Computed values

formula	case	method	remark	point-defect segregation energy from bulk Al3Sc (negative if exothermic) [eV]
diffusion of the pair of substitutional Ti and a vacancy on Al sites along the coincidence interface of Al3Sc(111) with O-terminated α-quartz SiO2(0001)	matched at 3:4 surface cells, rotated by 30°, SiO2 strained by 1.7% and 1.7%	RPBE	the same calculation in r2SCAN missed its lab check; an idealized interface; not relaxed in its magnetic state; a lower structure may exist	-2.25
diffusion of the pair of substitutional P and a vacancy on Al sites along the Σ5 (310)[001] symmetric tilt grain boundary in L12 Al3Sc	-	RPBE	not checked against measurements	-1.81
diffusion of the pair of substitutional S and a vacancy on Al sites along the coincidence interface of Al3Sc(111) with Si-terminated 3C-SiC(111)	matched at 4:13 surface cells, rotated by 13.9°, SiC strained by 4.1% and 4.1%	RPBE	the same calculation in r2SCAN missed its lab check; an idealized interface	-1.84
diffusion of the pair of substitutional P and a vacancy on Al sites along the coincidence interface of Al3Sc(111) with Ta-terminated WC-type TaN(0001)	matched at 1:4 surface cells, rotated by 0°, TaN strained by -1.6% and -1.6%	RPBE	the same calculation in r2SCAN missed its lab check; an idealized interface	-0.08